Simulation summary

An O atom (bonded to 1 In, 1 Ga and 2 Zn at 1.87 to 2.14 Å) in amorphous InGaZnO4 of low density (5.53 g/cm³) (defect-free, quenched sample 8) was studied in LAK on r²SCAN geometries (remark: such values missed their lab check; a learned potential made the glass), where its ¹⁷O C_Q equals 2.92 MHz.